Computed values

We ran HSE06 on r²SCAN geometries on an In atom (neighbours O at 2.11, 2.17, 2.18 and 2.27 Å; H at 1.81 Å; nearest metal Zn at 3.00 Å; 1.81 Å from the defect) at an O vacancy holding two H (charge 0; as two H on metals; the missing O was bonded to 4 In; nearest metals In at 2.1 Å, In at 2.3 Å, In at 2.3 Å, In at 2.5 Å and Zn at 3.5 Å) in low-density non-crystalline InGaZnO$_4$ (mass density 5.53 g/cm³) (remark: such values missed their lab check, which had only other elements; a learned potential made the glass; the structure isn't a minimum in HSE06) and found that its ¹¹⁵In NMR quadrupolar coupling parameter C_Q is 111 MHz and its asymmetry parameter η of the electric field gradient tensor is 0.82.